C12H34B12N4 [P-1] by r2SCAN+rVV10 => electron density of states mass 13 m_e, effective density of conduction states at 300 K 1.2e+21 per cm³, distance to the next conduction band 0.00 eV, hole mass 11 m_e, hole density of states mass 11 m_e, effective density of valence states at 300 K 8.9e+20 per cm³
Na2LiCeF8 [P2/m] by DFT-r2SCAN => electron density of states mass 34 m_e, effective density of conduction states at 300 K 5.1e+21 per cm³, distance to the next conduction band of its spin 0.46 eV, hole mass 29 m_e, hole density of states mass 21 m_e, effective density of valence states at 300 K 2.3e+21 per cm³
Li4CoMnO6 [C2] by r2SCAN+U => electron density of states mass 11 m_e, effective density of conduction states at 300 K 9.6e+20 per cm³, distance to the next conduction band of its spin 0.16 eV, hole mass 4.5 m_e, hole density of states mass 7.3 m_e, effective density of valence states at 300 K 5e+20 per cm³
Ba3Sn2S7 [P2_1/c] by r2SCAN+rVV10 => electron density of states mass 2.3 m_e, effective density of conduction states at 300 K 8.7e+19 per cm³, distance to the next conduction band 0.00 eV, hole mass 2.8 m_e, hole density of states mass 3.7 m_e, effective density of valence states at 300 K 1.8e+20 per cm³
K2(OH)Cl [P2_1/m] by DFT-r2SCAN => electron density of states mass 0.47 m_e, effective density of conduction states at 300 K 8.2e+18 per cm³, distance to the next conduction band 1.71 eV, hole mass 26 m_e, hole density of states mass 22 m_e, effective density of valence states at 300 K 2.5e+21 per cm³
Rb4I3Cl [Cmmm] by r2SCAN+rVV10 => electron density of states mass 0.37 m_e, effective density of conduction states at 300 K 5.5e+18 per cm³, distance to the next conduction band 0.68 eV, hole mass 3.6 m_e, hole density of states mass 4.6 m_e, effective density of valence states at 300 K 2.5e+20 per cm³
Sr4BiAsO [I4mm] by r2SCAN+rVV10 => electron density of states mass 0.34 m_e, effective density of conduction states at 300 K 4.9e+18 per cm³, distance to the next conduction band 0.28 eV, hole mass 0.47 m_e, hole density of states mass 1.7 m_e, effective density of valence states at 300 K 5.7e+19 per cm³
SrGa2O(BO3)2 [R32] by DFT-r2SCAN => electron density of states mass 0.55 m_e, effective density of conduction states at 300 K 1e+19 per cm³, distance to the next conduction band 2.44 eV, hole mass 25 m_e, hole density of states mass 26 m_e, effective density of valence states at 300 K 3.4e+21 per cm³
Cs2LiInSb2 [Ibam] by r2SCAN+rVV10 => electron density of states mass 0.62 m_e, effective density of conduction states at 300 K 1.2e+19 per cm³, distance to the next conduction band 0.68 eV, hole mass 0.62 m_e, hole density of states mass 0.75 m_e, effective density of valence states at 300 K 1.6e+19 per cm³
BaBiAtO6 [P312] by DFT-r2SCAN => electron density of states mass 2.3 m_e, effective density of conduction states at 300 K 8.9e+19 per cm³, distance to the next conduction band 1.34 eV, hole mass 7.0 m_e, hole density of states mass 9.1 m_e, effective density of valence states at 300 K 6.8e+20 per cm³
SrFeF5 [Immm] by r2SCAN+U => electron density of states mass 38 m_e, effective density of conduction states at 300 K 5.8e+21 per cm³, distance to the next conduction band of its spin 0.11 eV, hole mass 2.4 m_e, hole density of states mass 10 m_e, effective density of valence states at 300 K 8.4e+20 per cm³
BaSrPBr [R3m] by r2SCAN+rVV10 => electron density of states mass 1.1 m_e, effective density of conduction states at 300 K 3e+19 per cm³, distance to the next conduction band 1.86 eV, hole mass 3.8 m_e, hole density of states mass 17 m_e, effective density of valence states at 300 K 1.8e+21 per cm³